BeTe in No. 166, at 300 K | r2SCAN+rVV10 | wavenumber below which vibrational modes carry 50% of the heat current 57 1/cm | wavenumber below which vibrational modes carry 90% of the heat current 104 1/cm
BaU₂O₇ in No. 141, p-type transport | r2SCAN + SOC (remark: The holes are so heavy that they may hop rather than move in bands, which the calculation assumes) | maximum PF/τ at 300 K 9.8 ×10¹⁰ W/(m K² s) | maximum PF/τ at 600 K 11 ×10¹⁰ W/(m K² s) | maximum PF/τ at 900 K 11 ×10¹⁰ W/(m K² s)
Ag₄CdGe₂S₇ in No. 9 | r²SCAN | frequency of the strongest IR mode 235 1/cm | IR intensity of the most intense mode 322 km/mol | sum of IR intensities 3389 km/mol | largest ωLO among the polar modes 423 1/cm
Tb₃FeGaS₇ in No. 173 | r²SCAN | rms thermal displacement of Tb atoms parallel to c at 298 K 0.093 Å | root-mean-square displacement of terbium perpendicular to the c axis at 298 K 0.093 Å | rms thermal displacement of Fe atoms parallel to c at 298 K 0.094 Å | root-mean-square displacement of iron perpendicular to the c axis at 298 K 0.114 Å | rms thermal displacement of Ga atoms parallel to c at 298 K 0.078 Å | root-mean-square displacement of gallium perpendicular to the c axis at 298 K 0.093 Å
SrAgP in No. 194, Sr 3d5/2 core-level photoemission | HSE | binding energy relative to the valence band maximum 132.72 eV
MgAs₂O₆ in No. 162, at 600 K | r²SCAN | κL along a 11 W/mK | LTC along the b-axis 11 W/mK | lattice part of the thermal conductivity along c 4.4 W/mK
ScZr₃Sn₂C₂ in No. 156 | PBEsol + SOC | ħω_p 4.0 eV | rms electron speed at EF 0.54 ×10⁶ m/s | logarithmic moment ωln of the Eliashberg function 21 meV | λ-weighted rms phonon frequency √⟨ω²⟩ 32 meV | product λ⟨ω²⟩ of electron-phonon coupling strength and mean-square phonon energy 310 meV² | energy below which phonons contribute 50% of the EPC constant λ 22 meV
Sr₂Fe₂OSe₂F₂ in No. 139, at 600 K | r²SCAN | wavenumber below which vibrational modes carry 50% of the heat current 71 1/cm | wavenumber below which vibrational modes carry 90% of the heat current 224 1/cm